At the r²SCAN level, K2In2B2P4O16(OH)2 (P-1) shows a clamped-ion dielectric permittivity ε(∞) of 2.58, a lattice contribution to the static dielectric constant of 3.89, a refractive index (RI) of 1.61, a birefringence magnitude of 0.017, a below-gap reflectance of 0.054 and an electronic polarizability of 29.7 Å³ per formula unit.

At the HSE level, Co$_{2}$(OH)$_{3}$Br (C2/m) shows a clamped-ion dielectric permittivity ε(∞) of 3.25, a refractive index (RI) of 1.80, a birefringence magnitude of 0.041, a below-gap reflectance of 0.082 and an electronic polarizability of 10.6 Å³ per formula unit.

At the HSE level, cubic CsClO$_{4}$ shows a clamped-ion dielectric permittivity ε(∞) of 2.08, a refractive index (RI) of 1.44, a birefringence magnitude of 0.000, a below-gap reflectance of 0.033 and an electronic polarizability of 7.77 Å³ per formula unit. In the lab, CsClO4 (Pnma) shows a refractive index of 1.48 (at 589 nm).

According to HSE, Nb3Sb2Te5 (I-43m) has a clamped-ion dielectric permittivity ε(∞) of 20.2, a refractive index (RI) of 4.49, a birefringence magnitude of 0.000, a below-gap reflectance of 0.404 and an electronic polarizability of 49.9 Å³ per formula unit.